Compound & Space group & Theory & Remark & Result \\
\hline
As4 In1 Li1 Si2 & I$\bar{4}$ & r²SCANh & - & volume 22.7 Å³/atom \\
α-HfNI & - & HSE06 & - & computed least direct gap 2.60 eV \\
Pa1 Pt1 Sn1 & F$\bar{4}$3m & PBEsol & - & mean linear thermal expansion at 300 K in the full quasi-harmonic approximation by PBEsol 7.9 10⁻⁶/K; share of the other modes' expansion at 300 K that stiffening modes cancel, by PBEsol 0.0 % \\
B2 ScCd & Pm-3m & r²SCAN & - & density 5.98 g/cm³; energy above competing phases -66 meV/atom; cohesive energy 2.87 eV/atom; states at Fermi level 0.81 per eV per atom \\
RbAu & P212121 & r²SCAN & - & magnetic moment 0.00 μB/atom \\
Al1 H6 Li1 Rb2 & Fm$\bar{3}$m & HSE06 & - & computed least direct gap 3.81 eV \\
CsNb9Se18 & P-3m1 & r²SCAN & the magnetic order is undecided & magnetic moment 0.10 μB/atom \\
Cl4 O1 Rb1 Ta1 & P4 & PBEsol & - & computed band gap 3.01 eV \\